formula  case  method  remark  log10 of the reaction probability per collision from the gas (300 °C, if the layer doesn't block it)
decomposition of surface-bound MoO2Cl2 to surface-bound MoO2Cl and Cl on Mo(110) with 10.7 coadsorbed H atoms per nm²  1.12 nm² surface supercell  harmonic transition-state theory on rev-vdW-DF2  this method missed its lab check on clean surfaces' barriers; may be too fast, as any rise to the separated fragments isn't counted  0.0
reaction Ru(acac)2(CO)2* → Ru(CH3C(O)CHC(CH2)O)(acac)(CO)2* + H* on Ru(0001) precovered with 5.0 H per nm²  1.59 nm² cell, acac: acetylacetonate  harmonic transition-state theory on RPBE//rev-vdW-DF2  the search may have missed a lower arrangement of the layer; any barrier to entering the layer is left out; may be too fast, as any rise to the separated fragments isn't counted  -14.4